Computed values

## Li4NiSi2O7 (No. 1)
r2SCAN+U results
mean Bader charge (Li): 0.89 e
mean Bader charge (Ni): 1.30 e
mean Bader charge (Si): 3.30 e
mean Bader charge (O): -1.64 e

## C28H34 (P-1)
r2SCAN + SOC results
valence spin splitting: 0.00 meV
valence spin splitting coefficient α: 0.00 eV Å
conduction spin splitting: 0.00 meV
conduction spin splitting coefficient α: 0.00 eV Å